Simulation summary

According to HSE06, Ir3CuAg2Ni (Cm) has a volume of 14.1 Å^3/atom.
At the PBEsol level, the neutral zinc vacancy (site 8 of 8) in ordered ZnS0.375Te0.625 (Pm) (32-atom cell, from the pure elements) shows a formation energy of 1.86 eV.
At the LDA level, the neutral molybdenum vacancy in MoTiGe4 (C2/m) (36-atom cell) shows an electronic density of states near the Fermi level (within about 0.4 eV) of 0.499 states/eV per atom.
According to BEEF-vdW, the (11-20) Zn2Au4YMg surface (R-3m) (6.7 Å film) has an electron work function of 4.32 eV.
According to PBEsol, AlHf3P (Cmcm) has a formation energy from the elements of -0.66 eV per atom.
According to r2SCAN, AgAuRhY (Pmmm) has a length of lattice vector a of 3.997 angstrom, a cell length b of 4.107 angstrom and a unit-cell edge length c of 4.420 angstrom.
At the SCAN+rVV10 level, Th2NSbO (I-4m2) (remark: doubtful) shows an electron effective mass of 0.23 m_e.
At the mBEEF level, a mercury atom occupying an aluminum lattice site in Al4RhSrSi2 (P4/mmm) (1 in 16) shows an electronic density of states near the Fermi level (within about 0.4 eV) of 0.216 states/eV per atom.
At the HSE06 level, a neutral Al-on-Ca antisite (next to 12 Al, 1 Ca and 3 Y) in Ca3YAl8 (P3m1) (36-atom cell, from the pure elements) (remark: doubtful: it includes the strain energy of another functional's geometry) shows a formation energy of 1.35 eV.
At the r2SCAN level, a gallium atom occupying a tin lattice site in ilmenite-type SnCaO3 (25% Ga) shows a length of lattice vector a of 5.450 angstrom, a unit-cell edge length c of 15.27 angstrom, a mean distance between the dopant and its 6 nearest neighbours of 2.026 angstrom and a relative change in volume per atom of -2.093 %.
According to PBEsol, IrMn2Si (F-43m) (remark: without LO-TO splitting) has a highest optical phonon frequency at Γ of 310 cm^-1.
At the r2SCAN level, a neutral Pd vacancy in Pd3Tl2Se2 (R-3m) (28-atom cell) shows an electronic density of states near the Fermi level (within about 0.4 eV) of 0.488 states/eV per atom.
According to HSE06, the (100) SnCdRb2Te4 surface (I-42m) (13.1 Å film) has an electron affinity χ of 3.86 eV.
At the PBEsol level, the (100) RaPo3 surface (P4/mbm) (12.3 Å film) shows an electron affinity χ of 3.95 eV.
At the SG4 level, the (110) NiTiHf2 surface (P4/mmm) (11.0 Å film) (remark: doubtful: it includes the strain energy of another functional's geometry) shows a γ_surf of 1.91 J m⁻².
According to PBEsol, the (101) Cu4U2As5 surface (I4/mmm) (11.7 Å film) has a calculated electronic band gap of 0.00 eV.
At the TM level, PtGe2 (Fm-3m) (remark: doubtful: it includes the strain energy of another functional's geometry) shows a formation energy from the elements of -0.29 eV per atom.
At the PBEsol level, a titanium atom occupying a hafnium lattice site in ZnPt9Hf2 (P4/mmm) (1 in 8) shows a substitutional energy of 0.79 eV.
At the HSE06 level, a (110) film of PdAl (about 10 Å thick, with Zn for the outermost Al) shows an electron work function of 4.19 eV.
According to r2SCAN, the (100) Sn3In8 surface (C2/m) (15.3 Å film) (remark: doubtful: the cells may differ in a second way, such as a distortion that only some of them made, so their differences needn't come from the stated change) has an electron work function of 3.93 eV.
At the HSE06 level, MgAgAs-type PtLuSb (remark: doubtful: it includes the strain energy of another functional's geometry) shows a formation energy from the elements of -1.40 eV per atom.
According to r2SCAN+D3(BJ), a neutral Cl vacancy (site 1 of 3) in Ru2Cl5I (Amm2) (32-atom cell, from the pure elements) has a formation energy of 2.56 eV.
At the r2SCAN level, the (110) ZnAg2La3 surface (P4/mmm) (5.3 Å film) shows a γ_surf of 0.87 J m⁻².
At the PBEsol level, Au2Cu3InSn6 (R-3) shows a B0 of 79 GPa.